- TiCuFeAl in F4̄3m: PET-OMat-S (machine-learned potential) lowest optical phonon frequency at Γ (imaginary shown as negative) 165.7 cm⁻¹
- ordered Mg₀.₅Zn₀.₅Sc₂Se₄ in F4̄3m, +1% equibiaxial strain in (001), other strain components zero: r²SCAN E_strain 1.979 meV atom⁻¹, average of the two in-plane principal stresses (tension taken as positive) 1.389 GPa
- AuAlSiO₄ in I4̄: rMGGAC calculated direct gap Eg,dir 1.860 eV
- Cu₉In₂Ge in P4/mmm, +1% (110) biaxial strain: PBEsol volume per atom 13.3 Å^3/atom